{"formula": "rosiaite (PbSb₂O₆)", "case": "-1.5% biaxial strain in the (0001) plane", "xc": "r2SCAN", "a-axis lattice constant [Å]": 5.238, "cell length c [Å]": 5.501, "density [g/cm³]": 6.945, "average nearest-neighbor distance ⟨d_NN⟩ [Å]": 2.051, "shortest center-to-vertex distance in the Sb coordination polyhedron [Å]": 1.987, "maximum distance from Sb to its first-shell neighbors [Å]": 1.987, "expt.": "unstrained PbSb2O6 (hexagonal, P-31m): a = 5.298, c = 5.375 Å (X-ray diffraction)"}
{"formula": "Ga₂Co₄FeMn", "sg": "R3̄m", "case": "R-3m order with 50% unlike pairs", "xc": "PBEsol", "heat of formation [eV atom⁻¹]": -0.2}